Simulation summary

Compound	Symmetry	System	Method	Substitutional energy [eV]
Cd₇ZnSe₅Te₃	Pm, no. 6	phosphorus-on-selenium substitution (P_{Se}) (site 2 of 5), 1-in-10 replacement	r2SCAN	2.06